Calculations on tetragonal MnInSn [I4mm] with PBEsol yield a softest optical mode frequency at q = 0 (negative if unstable) of 53.78 1/cm.

Calculations on monoclinic MgCdZn2Se2S2 [C2] (-2.25% (001) biaxial strain) with HISS yield a softest optical mode frequency at q = 0 (negative if unstable) of 71.07 1/cm.

With PET-OMAD-S (machine-learned potential), we obtain for SnHfSi2O8 [Cmm2] a softest optical mode frequency at q = 0 (negative if unstable) of 68.89 1/cm.

Calculations on tetragonal Zr3Mn2Pd [P4/mmm] with HSE06 yield a softest optical mode frequency at q = 0 (negative if unstable) of 88.69 1/cm.